DFT results

| Formula | Space group | Method | Result |
|---|---|---|---|
| Ba₂RhGa₂ | C2/m, no. 12 | r²SCAN | electrons per atom (filled shells, Ba 5p) 5.9; band centre from the Fermi level (filled shells, Ba 5p) -13.92 eV; electrons per atom (filled shells, Rh 4d) 8.6; band centre from the Fermi level (filled shells, Rh 4d) -2.14 eV; electrons per atom (filled shells, Ga 4s) 1.5; band centre from the Fermi level (filled shells, Ga 4s) -5.98 eV |
| CeB₂C | R3̄m, no. 166 | r²SCAN | electrons per atom (filled shells, C 2p) 3.1; band centre from the Fermi level (filled shells, C 2p) -4.73 eV |
| Ba₄Fe₂S₄I₅ | I4/m, no. 87 | r2SCAN+rVV10 | electrons per atom (filled shells, Ba 5p) 6.0; band centre from the valence band top (filled shells, Ba 5p) -12.85 eV; electrons per atom (filled shells, Fe 3d) 6.4; band centre from the valence band top (filled shells, Fe 3d) -3.23 eV; electrons per atom (filled shells, S 3p) 5.0; band centre from the valence band top (filled shells, S 3p) -2.69 eV |
| Ag₂ZnSn | P4/mmm, no. 123 | r²SCAN | electrons per atom (filled shells, Sn 5p) 2.8; band centre from the Fermi level (filled shells, Sn 5p) -3.61 eV |
| Ta₃CrAl₂C | Fd3̄m, no. 227 | r²SCAN | electrons per atom (filled shells, C 2p) 3.3; band centre from the Fermi level (filled shells, C 2p) -4.44 eV |
| CoIrGaAl | F4̄3m, no. 216 | r²SCAN | electrons per atom (filled shells, Co 3d) 8.0; band centre from the Fermi level (filled shells, Co 3d) -1.85 eV; electrons per atom (filled shells, Ir 5d) 8.2; band centre from the Fermi level (filled shells, Ir 5d) -3.44 eV; electrons per atom (filled shells, Ga 4s) 1.0; band centre from the Fermi level (filled shells, Ga 4s) -8.29 eV |
| C₁₀H₁₄B₂Cl₄N₂O₄Pt | P1̄, no. 2 | r2SCAN+rVV10 | electrons per atom (filled shells, B 2p) 1.3; band centre from the valence band top (filled shells, B 2p) -5.39 eV; electrons per atom (filled shells, C 2p) 2.8; band centre from the valence band top (filled shells, C 2p) -5.46 eV; electrons per atom (filled shells, O 2p) 4.9; band centre from the valence band top (filled shells, O 2p) -4.64 eV |
| Hf₂ZrNiPd₃As₄ | Pm, no. 6 | r²SCAN | electrons per atom (filled shells, Pd 4d) 9.2; band centre from the Fermi level (filled shells, Pd 4d) -3.74 eV; electrons per atom (filled shells, As 4s) 1.5; band centre from the Fermi level (filled shells, As 4s) -12.13 eV; electrons per atom (filled shells, As 4p) 3.7; band centre from the Fermi level (filled shells, As 4p) -4.24 eV |
| FeGaCm₃S₇ | P6₃, no. 173 | r²SCAN | electrons per atom (filled shells, Cm 5f) 7.1; band centre from the valence band top (filled shells, Cm 5f) -3.37 eV; electrons per atom (filled shells, S 3p) 4.7; band centre from the valence band top (filled shells, S 3p) -3.23 eV |
| MnIrSb₆ | C2/m, no. 12 | r2SCAN+rVV10 | electrons per atom (filled shells, Mn 3d) 5.7; band centre from the Fermi level (filled shells, Mn 3d) -3.12 eV; electrons per atom (filled shells, Ir 5d) 8.2; band centre from the Fermi level (filled shells, Ir 5d) -3.36 eV; electrons per atom (filled shells, Sb 5s) 1.7; band centre from the Fermi level (filled shells, Sb 5s) -9.69 eV |
| Ho₂Ru₃Ge₅ | Ibam, no. 72 | r²SCAN | electrons per atom (filled shells, Ho 5d) 2.1; band centre from the Fermi level (filled shells, Ho 5d) -2.99 eV; electrons per atom (filled shells, Ru 4d) 7.5; band centre from the Fermi level (filled shells, Ru 4d) -2.64 eV; electrons per atom (filled shells, Ge 4s) 1.3; band centre from the Fermi level (filled shells, Ge 4s) -9.28 eV |
| LaNiSn₃ | Cmmm, no. 65 | r²SCAN | electrons per atom (filled shells, La 5d) 2.3; band centre from the Fermi level (filled shells, La 5d) -2.26 eV; electrons per atom (filled shells, La 4f) 0.2; band centre from the Fermi level (filled shells, La 4f) -1.63 eV; electrons per atom (filled shells, Ni 3d) 8.9; band centre from the Fermi level (filled shells, Ni 3d) -1.94 eV |
| FeHf₂F₁₁ | Ibam, no. 72 | r2SCAN+U | electrons per atom (filled shells, Fe 3d) 5.5; band centre from the valence band top (filled shells, Fe 3d) -5.39 eV; electrons per atom (filled shells, Hf 5d) 1.4; band centre from the valence band top (filled shells, Hf 5d) -2.97 eV; electrons per atom (filled shells, F 2p) 5.6; band centre from the valence band top (filled shells, F 2p) -1.77 eV |
| La6GeTe5 | C2/m | r2SCAN+rVV10 | electrons per atom (filled shells, La 5d) 2.1; electrons per atom (filled shells, La 4f) 0.2; band centre from the Fermi level (filled shells, La 4f) -2.08 eV; electrons per atom (filled shells, Ge 4s) 1.3; band centre from the Fermi level (filled shells, Ge 4s) -7.92 eV; electrons per atom (filled shells, Ge 4p) 3.0 |
| LiNiPdO₄ | Imma, no. 74 | r2SCAN+U | electrons per atom (filled shells, Ni 3d) 8.1; band centre from the valence band top (filled shells, Ni 3d) -3.61 eV; electrons per atom (filled shells, Pd 4d) 7.8; band centre from the valence band top (filled shells, Pd 4d) -4.06 eV; electrons per atom (filled shells, O 2p) 4.9; band centre from the valence band top (filled shells, O 2p) -3.53 eV |
| Pd5Au4In | P4/mmm | r²SCAN | electrons per atom (filled shells, In 5p) 2.1; band centre from the Fermi level (filled shells, In 5p) -3.97 eV |